Computed values

At the DFT-PBE level, Al8C3Ge2Si (space group Cm, No. 8) (remark: doubtful: the cell and its end members may not have kept one structure) shows a ΔH_mix relative to Al8C3Si3 (Cm) and Al8C3Ge3 (Cm) of -3.605 meV per atom.